Calculated properties

Compound & Space group & Method & Result \\
\hline
MnSrO$_3$ & P6$_3$mc & r2SCAN+U & 3d orbital population per Mn atom (occupied states) 4.8; VBM-referenced center of mass of the occupied Mn 3d partial DOS -3.68 eV; 2p orbital population per O atom (occupied states) 5.0; VBM-referenced center of mass of the occupied O 2p partial DOS -2.33 eV \\
CaAu10Zn2 & Fmmm & r²SCAN & 5d orbital population per Au atom (occupied states) 9.8; occupied Au 5d band center relative to the Fermi level -4.46 eV; 3d orbital population per Zn atom (occupied states) 10; occupied Zn 3d band center relative to the Fermi level -7.81 eV \\
Ni5Pt7 & C2 & r²SCAN & 3d orbital population per Ni atom (occupied states) 8.7; occupied Ni 3d band center relative to the Fermi level -2.16 eV; 5d orbital population per Pt atom (occupied states) 9.0; occupied Pt 5d band center relative to the Fermi level -3.71 eV \\
Lu2CuGe4O12 & P-1 & r2SCAN+U & 5d orbital population per Lu atom (occupied states) 1.1; VBM-referenced center of mass of the occupied Lu 5d partial DOS -2.88 eV; 4f orbital population per Lu atom (occupied states) 14; VBM-referenced center of mass of the occupied Lu 4f partial DOS -1.62 eV; 3d orbital population per Cu atom (occupied states) 9.2; VBM-referenced center of mass of the occupied Cu 3d partial DOS -3.03 eV \\
Ba2Ge2Bi & P4/mbm & r2SCAN+rVV10 & 6s orbital population per Bi atom (occupied states) 1.9; occupied Bi 6s band center relative to the Fermi level -10.68 eV; 6p orbital population per Bi atom (occupied states) 3.7; occupied Bi 6p band center relative to the Fermi level -2.17 eV \\
SnAg$_2$Ba$_2$ & C2/c & r²SCAN & 5p orbital population per Sn atom (occupied states) 4.0; occupied Sn 5p band center relative to the Fermi level -1.68 eV \\
Mg2CdBr6·12H2O & R-3 & r2SCAN+rVV10 & 4p orbital population per Br atom (occupied states) 5.6; VBM-referenced center of mass of the occupied Br 4p partial DOS -0.69 eV \\
Ir$_7$Sc$_3$P$_4$ & C2/m & r²SCAN & 3d orbital population per Sc atom (occupied states) 1.9; occupied Sc 3d band center relative to the Fermi level -3.02 eV; 5d orbital population per Ir atom (occupied states) 7.9; occupied Ir 5d band center relative to the Fermi level -3.76 eV; 3p orbital population per P atom (occupied states) 3.5; occupied P 3p band center relative to the Fermi level -6.09 eV \\
AuLa$_6$N & R-3 & r²SCAN & 5d orbital population per La atom (occupied states) 2.0; occupied La 5d band center relative to the Fermi level -1.25 eV; 4f orbital population per La atom (occupied states) 0.1; occupied La 4f band center relative to the Fermi level -1.48 eV; 5d orbital population per Au atom (occupied states) 9.4; occupied Au 5d band center relative to the Fermi level -5.30 eV \\
Co$_5$MgLa$_2$B$_2$ & P4/mbm & r²SCAN & 2p orbital population per B atom (occupied states) 2.6; occupied B 2p band center relative to the Fermi level -3.51 eV \\
AlPt$_8$Pd$_2$ & Immm & r²SCAN & 4d orbital population per Pd atom (occupied states) 9.2; occupied Pd 4d band center relative to the Fermi level -2.78 eV; 5d orbital population per Pt atom (occupied states) 8.9; occupied Pt 5d band center relative to the Fermi level -3.39 eV; 3p orbital population per Al atom (occupied states) 2.1; occupied Al 3p band center relative to the Fermi level -5.20 eV \\
Zn$_2$CaSr & Pmc2$_1$ & r²SCAN & 3d orbital population per Zn atom (occupied states) 10; occupied Zn 3d band center relative to the Fermi level -7.35 eV \\